Simulation summary

chalcopyrite CuInSe2 [I-42d, No. 122], neutral Cu-on-In antisite (CuIn), pure-element reservoirs, 32-atom supercell / MACE-MPA-0 (machine-learned potential) / formation energy E_f: 1.0 eV
TiOF(0001) slab [R-3m, No. 166], 5.8 Å thin film / MACE-MPA-0 (machine-learned potential) / surface formation energy: -0.2 J/m²